Calculated properties

r2SCAN predicts that monoclinic ordered Ge0.4Si0.6 (space group C2/m) (-2% isotropic strain within the (001) plane) has a lattice parameter along the a axis of 12.69 angstrom, a b-axis lattice constant of 3.833 angstrom, a c-axis lattice parameter of 9.572 angstrom, a crystal density of 3.722 g/cm3, an average nearest-neighbor distance of 2.350 angstrom and a shortest bond length from Si to its first coordination sphere of 2.323 angstrom.